transition-state theory on rev-vdW-DF2//r2SCAN+rVV10 (no better than guessing on published processes) run on bare TiN(100) versus amorphous SiO2 with 4.1 OH per nm², initial uptake of tricarbonyl(trimethylenemethane)ruthenium after the inhibitor butyl(dimethylamino)dimethylsilane (100 Pa; a layer with a one-molecule gap in each cell wherever it stays), under 10 Pa of precursor (remark: this method missed its lab check on sticking probabilities; first steps on ideal surfaces, not a film's selectivity; one patch of a glass that a learned potential made; the limits are for a further step that takes 1 s or no time; the reference surface relaxed to a lower form; the slab has a lower form; this approach missed its lab check on selectivity; uptake on SiO2 is rough) finished: lower end of the estimated range of log10 of the TiN(100) versus SiO2 uptake-rate ratio at 150 °C = 8.4, lower end of the estimated range of log10 of the TiN(100) versus SiO2 uptake-rate ratio at 250 °C = 4.1, lower end of the estimated range of log10 of the TiN(100) versus SiO2 uptake-rate ratio at 350 °C = 1.6, log10 of the TiN(100)/SiO2 uptake rate ratio, upper limit, at 150 °C = 13.2, log10 of the TiN(100)/SiO2 uptake rate ratio, upper limit, at 250 °C = 12.7, log10 of the TiN(100)/SiO2 uptake rate ratio, upper limit, at 350 °C = 12.6